Calculated properties

| Formula | System | Theory | Remark | Result |
|---|---|---|---|---|
| pristine (101̄0) surface of wurtzite ZnO | ordered monolayer of the phosphonic acid C12H24F3O3P (R-PO(OH)2 → RPO3H* + H*, R = 12,12,12-trifluorododecyl, H* on a surface anion), 3.98 molecules per square nanometre, with 2 in the computational cell | r2SCAN+rVV10 on rev-vdW-DF2 geometries | this kind of calculation missed its lab check; such changes were mostly too negative; protons moved, so the layer isn't quite the equation's product | ΔΦ (vacuum level shift, no band bending) 0.84 eV |
| clean Ta(110) single-crystal surface | ordered monolayer of the phosphonic acid C4H11O3P (R-PO(OH)2 → RPO3* + H2, R = butyl), 5.21 molecules per square nanometre, with 2 in the computational cell | r2SCAN+rVV10 on rev-vdW-DF2 geometries | this kind of calculation missed its lab check; such changes were mostly too negative | overlayer-induced change in work function ΔW -3.14 eV |
| hydroxylated α-Al₂O₃(11̄02) with terminal and bridging OH densities of 4.1 and 4.1 nm⁻² respectively | ordered monolayer of the aminosilane C10H17NSi (O-H* + R-SiMe2(NMe2) → O-SiMe2R* + HNMe2, R = phenyl), 2.05 molecules per square nanometre, with 1 in the computational cell | r2SCAN+rVV10 on rev-vdW-DF2 geometries | this kind of calculation missed its lab check; such changes were mostly too negative | ΔΦ (vacuum level shift, no band bending) 0.04 eV |
| bare m-ZrO₂(001) surface | ordered monolayer of the phosphonic acid C8H19O3P (R-PO(OH)2 → RPO3H* + H*, R = octyl, H* on a surface anion), 2.48 molecules per square nanometre, with 2 in the computational cell | r2SCAN+rVV10 on rev-vdW-DF2 geometries | this kind of calculation missed its lab check; such changes were mostly too negative; the surface may rebuild to a lower form; protons moved, so the layer isn't quite the equation's product; includes a rearrangement of the surface | ΔΦ (vacuum level shift, no band bending) -1.73 eV |
| clean Al(111) single-crystal surface | ordered monolayer of the phosphonic acid C18H39O3P (R-PO(OH)2 → RPO3H* + ½ H2, R = octadecyl), 4.84 molecules per square nanometre, with 1 in the computational cell | optB88-vdW on rev-vdW-DF2 geometries | this kind of calculation missed its lab check; such changes were mostly too negative; noisy by about 0.05 eV; a thicker slab binds a little more weakly | overlayer-induced change in work function ΔW -2.05 eV |
| bare rutile SnO2(110) | ordered monolayer of the alcohol C12H26O (R-OH → RO* + H*, R = dodecyl, H* on a surface anion), 4.66 molecules per nm², 2 per cell | r2SCAN+rVV10 on rev-vdW-DF2 geometries | this kind of calculation missed its lab check; sensitive to the slab's thickness; such changes were mostly too negative; protons moved, so the layer isn't quite the equation's product | ΔΦ (vacuum level shift, no band bending) -2.18 eV |
| clean rutile TiO₂ (110) surface | ordered monolayer of the phosphonic acid C11H25O4P (R-PO(OH)2 → RPO3H* + H*, R = 11-hydroxyundecyl, H* on a surface anion), 2.61 molecules per square nanometre, with 1 in the computational cell | r2SCAN+rVV10 on rev-vdW-DF2 geometries | this kind of calculation missed its lab check; sensitive to the slab's thickness; such changes were mostly too negative | ΔΦ (vacuum level shift, no band bending) -0.42 eV |
| uncoated AlN(101̄0) substrate | ordered monolayer of the carboxylic acid C7HF5O2 (R-COOH → RCOO* + H*, R = pentafluorophenyl, H* on a surface anion), 2.59 molecules per square nanometre, with 2 in the computational cell | optB88-vdW on rev-vdW-DF2 geometries | this kind of calculation missed its lab check; such changes were mostly too negative | ΔΦ (vacuum level shift, no band bending) -0.75 eV |
| bare Ru(0001) | ordered monolayer of the amine C18H39N (R-NH2 → RNH2*, R = octadecyl), 3.97 molecules per nm², 1 per cell | r2SCAN+rVV10 on rev-vdW-DF2 geometries | this kind of calculation missed its lab check; such changes were mostly too negative | overlayer-induced change in work function ΔW -2.83 eV |
| bare tetragonal SrTiO3(001), SrO-ended | ordered monolayer of the carboxylic acid C19H38O2 (R-COOH → RCOO* + H*, R = octadecyl, H* on a surface anion), 3.3 molecules per square nanometre, with 1 in the computational cell | BEEF-vdW on rev-vdW-DF2 geometries | this kind of calculation missed its lab check; such changes were mostly too negative | ΔΦ (vacuum level shift, no band bending) 1.60 eV |
| bare Au(111) | ordered monolayer of the carboxylic acid C12H24O3 (R-COOH → RCOO* + ½ H2, R = 11-hydroxyundecyl), 5.49 molecules per nm², 2 per cell | BEEF-vdW on rev-vdW-DF2 geometries | this kind of calculation missed its lab check; such changes were mostly too negative; without the herringbone reconstruction | overlayer-induced change in work function ΔW -0.82 eV |
| bare Pt(111) | ordered monolayer of the carboxylic acid C9H18O2 (R-COOH → RCOO* + ½ H2, R = octyl), 3.75 molecules per nm², 1 per cell | rev-vdW-DF2 | this kind of calculation missed its lab check; such changes were mostly too negative | overlayer-induced change in work function ΔW -1.84 eV |
| clean Ni(111) single-crystal surface | ordered monolayer of the thiol C18H38S (R-SH → RS* + ½ H2, R = octadecyl), 3.85 molecules per square nanometre, with 1 in the computational cell | r2SCAN+rVV10 on rev-vdW-DF2 geometries | this kind of calculation missed its lab check; such changes were mostly too negative | overlayer-induced change in work function ΔW -1.76 eV |
| clean Rh(111) single-crystal surface | ordered monolayer of the phosphonic acid C10H6F17O3P (R-PO(OH)2 → RPO3H* + ½ H2, R = 1H,1H,2H,2H-perfluorodecyl), 3.22 molecules per square nanometre, with 2 in the computational cell | rev-vdW-DF2 | this kind of calculation missed its lab check; such changes were mostly too negative | overlayer-induced change in work function ΔW -0.67 eV |
| clean rutile GeO₂ (110) surface | ordered monolayer of the phosphonic acid C6H7O3P (R-PO(OH)2 → RPO3H* + H*, R = phenyl, H* on a surface anion), 4.2 molecules per square nanometre, with 3 in the computational cell | rev-vdW-DF2 | this kind of calculation missed its lab check; sensitive to the slab's thickness; such changes were mostly too negative; not every molecule is bonded to the surface; protons moved, so the layer isn't quite the equation's product | ΔΦ (vacuum level shift, no band bending) -3.04 eV |
| bare MgO(100) | ordered monolayer of the carboxylic acid C9H18O2 (R-COOH → RCOO* + H*, R = octyl, H* on a surface anion), 4.55 molecules per nm², 2 per cell | r2SCAN+rVV10 on rev-vdW-DF2 geometries | this kind of calculation missed its lab check; such changes were mostly too negative | ΔΦ (vacuum level shift, no band bending) 1.09 eV |